Calculated properties

According to PET-MAD-S 1.6 (machine-learned potential), Na₂SeO (P-6m2) (pressurized to 2.5 GPa) has a cell volume per atom of 17.5 Å³ per atom. At the PET-OMAD-S (machine-learned potential) level, Pb₆S₃Se₂Te (P4/mmm) (pressurized to 2 GPa) shows a cell volume per atom of 27.1 Å³ per atom. At the GW (G0W0 from PBEsol) level, zinc-blende GeC ((110)-plane biaxial strain: -2.25%) shows a theoretical E_g of 2.02 eV. According to r2SCAN meta-GGA, Mg₂PbSe₂S (Cmc2₁) has a ΔE_f of -1.16 eV per atom. At the DFT-LDA level, TaTiRu3Co3 (P4mm) shows a density of states N(E) averaged over approximately E_F ± 0.2 eV of 1.210 states/eV per atom. At the DFT (PBEsol) level, L11 NiCu (R-3m) (remark: doubtful) shows a net spin moment of 0.04 μB/atom. At the revTPSS level, ordered Ge₁.₂₅Si₀.₇₅C (Pm) shows a density of states N(E) averaged over approximately E_F ± 0.4 eV of 0.075 states/eV per atom. At the revPBE level, SrMnBi2 (P4/nmm) shows a net spin moment of 0.00 μB/atom.